| Formula | Space group | System | Functional | Remark | Result | experimental value |
|---|---|---|---|---|---|---|
| Sr₅Ca₂ intermetallic | C2/c | (0 0 1) slab, 10.6 Å slab | PBEsol | - | work function 2.58 eV | - |
| Mg14CuAl | P-6m2 | neutral Al-on-Mg antisite (next to 1 Al, 1 Cu and 10 Mg), 48-atom cell | HSE06 | - | density of states within about 0.4 eV of the Fermi level 0.301 states/eV per atom | - |
| Fe₂NiPt intermetallic | P4/mmm | - | PBEsol | - | density of states within about 0.4 eV of the Fermi level 0.832 states/eV per atom; spin polarisation near the Fermi level -23.01 %; largest spin moment on one atom 2.700 μB; magnetocrystalline anisotropy (positive for an easy axis) 0.589 meV/atom; magnetocrystalline anisotropy per volume (positive for an easy axis) 7.789 MJ/m³; orbital moment of the most magnetic element 0.065 μB | - |
| tin germanide (SnGe₁₃) | Cm | neutral Ge monovacancy (site 8 of 13), 42-atom host supercell, Ge-rich regime | LDA | doubtful: it includes the strain energy of another functional's geometry | defect formation energy 2.58 eV | - |
| HfRhPdSn intermetallic | F4̄3m | (1 1 0) slab, 9.2 Å slab | HSE06 | - | calculated band gap 0.00 eV | - |
| CoBa₂B₂O₆(1 0 0) slab | C2/m | 12.5 Å slab | HSE06 | not the ground state | ionization energy 4.62 eV | - |
| AgZn₂MgCu₁₄Ca₆ | R3m | - | MS-PBEl | doubtful: it includes the strain energy of another functional's geometry | energy of formation -0.10 eV/atom | - |
| SnGa₁₁P₄As₄Sb₄ | Cm | - | HSE06 | - | calculated widest gap near the Fermi level 0.457 eV; calculated gap between filled and empty levels 0.000 eV | - |
| rubidium strontium chloride (RbSrCl₃) | Pnma | (0 0 1) slab, 15.2 Å slab | HSE06 | - | electron affinity 1.68 eV | - |
| wurtz-stannite Cu₂MgSiS₄ | - | Mg-site Cd, 1 in every 4 substituted | PBEsol | - | calculated widest gap near the Fermi level 1.538 eV; calculated gap between filled and empty levels 1.538 eV | undoped Cu2MgSiS4 (orthorhombic, Pmn21): band gap 3.2 eV |
| Zn₄Al₃ intermetallic | P6₃/m | (0001) slab, 11.5 Å slab | PBEsol | - | work function 4.05 eV | - |
| CaRh2GaSi | P4/nmm | - | r2SCAN+SOC | - | calculated band gap 0.00 eV | - |
| 1T-PtS₂ | - | Pt-site Fe, 1 in every 9 substituted | SevenNet-l3i5 (machine-learned potential) | doubtful: it includes the strain energy of another functional's geometry | substitution energy 0.37 eV | - |
| barium cobalt oxide (BaCoO₂) | P3₁21 | (101̄0) slab, 6.6 Å slab | r2SCAN | - | surface energy 0.73 J/m2 | - |
| Nb₈In intermetallic | I4/mmm | - | optB88-vdW | - | density of states within about 0.2 eV of the Fermi level 1.043 states/eV per atom | - |
| magnesium cadmium zinc sulfide (Mg₃CdZn₄S₈) | P3m1 | Mg-site Bi (site 1 of 3), 1 in every 9 substituted | SOGGA | doubtful: it includes the strain energy of another functional's geometry | substitution energy 3.78 eV | - |